{"compound": "monoclinic SrGe3S4", "space_group": "Pm, No. 6", "method": "r²SCAN+SOC", "remark": "The undoped crystal's own electrons and holes change the coefficient by 10 μV/K or more up to 10¹⁸ per cm³ at 900 K, and the second set's often at heavier doping and lower temperature too. Those values hang on the gap, and on giving electrons and holes the same relaxation time. r2SCAN usually makes a gap too narrow. HSE06 gives these bands a gap of 1.19 eV", "undoped Seebeck coefficient with scattering by density of states (600 K) [μV/K]": -741, "undoped Seebeck coefficient with scattering by density of states (900 K) [μV/K]": -509}
{"compound": "Sm4O4Se3", "space_group": "Amm2", "method": "r²SCAN+SOC", "undoped Seebeck coefficient with scattering by density of states (900 K) [μV/K]": -699}